r2SCAN run on Cd₃Se₃Te₂Zn₂ [Cm, no. 8], -0.75% strain applied along the [100] axis (remark: doubtful) finished: hole mass (harmonic mean over directions) = 0.445 m_e
r2SCAN run on CrCsTe₂ [R3m, no. 160], +1% biaxial strain parallel to (0001), zero out-of-plane strain finished: hole mass (harmonic mean over directions) = 0.696 m_e, largest spin moment on one atom = 3.433 μB, energy relative to the unstrained cell = 1.518 meV/atom, mean in-plane stress, positive in tension = 0.761 GPa
mBJ run on LaO₂ScSe [Cmcm, no. 63] (remark: doubtful) finished: hole mass (harmonic mean over directions) = 0.801 m_e
WC run on Ag2ZnGa2S5 [Cm], -1.5% biaxial strain in the (001) plane finished: hole mass (harmonic mean over directions) = 0.752 m_e